Calculated properties

According to r2SCAN+U, Ca$_{2}$BiMnO$_{6}$ [Cmc2$_{1}$] has a vibrational free energy at 50 K of 61 meV per atom, a vibrational free energy at 100 K of 59 meV per atom, a vibrational free energy at 200 K of 48 meV per atom, a vibrational free energy at 298 K of 28 meV per atom, a vibrational free energy at 600 K of -67 meV per atom and a vibrational free energy at 1000 K of -251 meV per atom.